compound, case, functional, remark, result
amorphous indium gallium zinc oxide with an atomic ratio of In:Ga:Zn = 3:1:2, "In atom (bonded to 5 O at 2.01 to 2.27 Å), defect-free, quenched sample 5", r²SCAN with semicore states, "such values missed their lab check, which had only other elements; a learned potential made the glass", quadrupole coupling C_Q of ¹¹⁵In -274 MHz
amorphous In-Ga-Zn oxide (In:Ga:Zn = 1:1:2), "In atom (bonded to 5 O; 3.02 Å from the defect) at interstitial H (charge -1; as a hydroxyl; nearest metals Ga at 2.5 Å, In at 2.7 Å, Ga at 2.8 Å, In at 3.0 Å and Zn at 3.1 Å)", LAK on r²SCAN geometries, "such values missed their lab check, which had only other elements; a learned potential made the glass; the structure isn't a minimum in HSE06; metals trap two of the electrons, and in HSE06 such forms are almost never as stable as charge +1; includes a lasting rearrangement of the glass", quadrupole coupling C_Q of ¹¹⁵In 178 MHz
amorphous In2O3, "In atom (bonded to 6 O; 3.66 Å from the defect) at interstitial H (charge +1; as a hydroxyl; nearest metals In at 2.5 Å, In at 2.6 Å, In at 2.7 Å, In at 2.8 Å and In at 3.0 Å)", r²SCAN, "such values missed their lab check, which had only other elements; a learned potential made the glass; the sign means little, as η is near 1", quadrupole coupling C_Q of ¹¹⁵In -160 MHz; field-gradient asymmetry η 0.94
amorphous InGaZnO4, "In atom (bonded to 6 O at 2.07 to 2.34 Å), defect-free, quenched sample 2", r²SCAN with semicore states, "such values missed their lab check, which had only other elements; a learned potential made the glass", quadrupole coupling C_Q of ¹¹⁵In 216 MHz
amorphous indium gallium zinc oxide with an atomic ratio of In:Ga:Zn = 4:2:3, "In atom (bonded to 6 O; 2.58 Å from the defect) at an O vacancy holding two H (charge +2; as one H on metal and a hydroxyl; the missing O was bonded to 3 In and 1 Zn; nearest metals In at 2.0 Å, Zn at 2.1 Å, In at 2.3 Å, In at 2.7 Å and Ga at 3.1 Å)", r²SCAN, "such values missed their lab check, which had only other elements; a learned potential made the glass", quadrupole coupling C_Q of ¹¹⁵In 274 MHz; field-gradient asymmetry η 0.42
a-InGaO (In:Ga = 3:1), "In atom (bonded to 5 O and 1 H; to 6 O without the defect; 2.00 Å from the defect) at an O vacancy holding two H (charge +2; as one H on metal and a hydroxyl; the missing O was bonded to 3 In; nearest metals In at 1.8 Å, In at 2.2 Å, In at 2.3 Å, In at 3.7 Å and In at 3.7 Å)", r²SCAN, "such values missed their lab check, which had only other elements; a learned potential made the glass", quadrupole coupling C_Q of ¹¹⁵In 137 MHz; field-gradient asymmetry η 0.55
amorphous indium gallium zinc oxide with an atomic ratio of In:Ga:Zn = 5:1:3, "In atom (bonded to 5 O at 2.08 to 2.23 Å), defect-free, quenched sample 1", HSE06 on r²SCAN geometries, "such values missed their lab check, which had only other elements; a learned potential made the glass", quadrupole coupling C_Q of ¹¹⁵In -166 MHz
amorphous In-Ga-Zn oxide (In:Ga:Zn = 4:1:1), "In atom (bonded to 5 O and 1 H; to 5 O without the defect; 2.21 Å from the defect) at an O vacancy holding two H (charge +2; as one H on metal and a hydroxyl; the missing O was bonded to 4 In; nearest metals In at 2.1 Å, In at 2.2 Å, In at 2.3 Å, In at 2.7 Å and In at 3.6 Å)", HSE06 on r²SCAN geometries, "such values missed their lab check, which had only other elements; a learned potential made the glass; includes a lasting rearrangement of the glass", quadrupole coupling C_Q of ¹¹⁵In 297 MHz